We ran HSE06 on r²SCAN geometries on an O atom (bonded to 1 In, 1 Ga and 1 Zn; 2.98 Å from the defect) at an O vacancy holding one H (charge -1; as H on metal; the missing O was bonded to 2 In, 1 Ga and 1 Zn; nearest metals Zn at 1.8 Å, Ga at 1.9 Å, In at 2.0 Å, In at 2.6 Å and In at 3.8 Å) in low-density amorphous structure of InGaZnO₄ at 5.24 grams per cubic centimetre (remark: such values missed their lab check; a learned potential made the glass; it may ionize in a larger cell; metals trap two of the electrons, and in HSE06 such forms are almost never as stable as charge +1) and found that its NQCC C_Q for ¹⁷O is 5.02 MHz.
When SiMe3(NMe2) adsorbed on dried amorphous SiO2, with strained, exposed Si and 1.4 free OH per nm² (molecular adsorption, coverage 0.69 nm⁻²) is calculated with RPBE-D3//r²SCAN+rVV10 (remark: the same calculation in r2SCAN+rVV10 missed its lab check; one small patch, and a learned potential made the glass; the surface is metastable, as it has a lower form), the E_slab+ads − E_slab − E_ads,free is -1.66 eV.